First-principles data

Formula  Space group  Method  Volume [Å³/atom]
tetragonal ordered Si0.25Ge0.75  I-42d  GFN1-xTB (tight binding)  23.7
trigonal ordered In0.5Al1.5NP  P3m1  r²SCAN+SOC  16.5